1. Hf2ZrTiN4 (space group P3m1): HSE (remark: doubtful: it includes the strain energy of another functional's geometry) formation energy from the elements -1.7 eV atom⁻¹
2. U2Ni2Sn (space group P4/mbm): MACE-MPA-0 (machine-learned potential) formation energy from the elements -0.2 eV atom⁻¹
3. Rh2Cr (space group Cmcm): r²SCAN formation energy from the elements 0.0 eV atom⁻¹
4. Mo3RbSe3 (space group P63/m): r²SCAN formation energy from the elements -0.9 eV atom⁻¹
5. BiCdRbBr5Cl (space group P1): GGA-PBEsol formation energy from the elements -1.2 eV atom⁻¹
6. TiBi2SrO6 (space group R3): GGA-PBEsol formation energy from the elements -2.1 eV atom⁻¹
7. Ag2TaHf5 (space group P-4m2): BEEF-vdW (remark: doubtful: it includes the strain energy of another functional's geometry) formation energy from the elements 0.1 eV atom⁻¹
8. AgMgBa (space group I4/mmm): PBEsol+D3(BJ) (remark: doubtful: it includes the strain energy of another functional's geometry) formation energy from the elements -0.1 eV atom⁻¹
9. ScPdCu2Ni2 (space group Imm2): optPBE-vdW formation energy from the elements -0.4 eV atom⁻¹
10. Hf2PtS2TeSe3 (space group Cm): r2SCAN+D3(BJ) formation energy from the elements -1.1 eV atom⁻¹
11. NiK2Cs2O4 (space group Cm): r²SCAN formation energy from the elements -1.2 eV atom⁻¹
12. Mo6W (space group I4/mmm): HSE (remark: doubtful: it includes the strain energy of another functional's geometry) formation energy from the elements 0.0 eV atom⁻¹